Simulation summary

Calculations on Li2RhO2F (P-3m1) with DFT (LDA) (remark: doubtful: it includes the strain energy of another functional's geometry) yield a formation energy from the elements of -2.08 eV per atom.
With SCAN+rVV10, we obtain for NaLiSe (P4_2/mmc) a formation energy from the elements of -1.28 eV per atom.
Calculations on V4IrAu (P4/mmm) with TM (remark: doubtful: the cell isn't fully relaxed) yield a formation energy from the elements of -0.11 eV per atom.
Calculations on V2Os (P-3m1) with DFT-HSE06 yield a formation energy from the elements of -0.52 eV per atom.
With DFT-HSE06, we obtain for Sn3Si5 (R3m) a formation energy from the elements of 0.16 eV per atom.
With DFT-PBEsol, we obtain for Hf2ZrTe3H6 (Cm) a formation energy from the elements of -0.63 eV per atom.
With DFT-r2SCAN, we obtain for ZnAlNO (Pmc21) a formation energy from the elements of -1.69 eV per atom.
With DFT-HSE06, we obtain for Zr5VN6 (P-3m1) (remark: not the ground state; doubtful: it includes the strain energy of another functional's geometry) a formation energy from the elements of -1.67 eV per atom.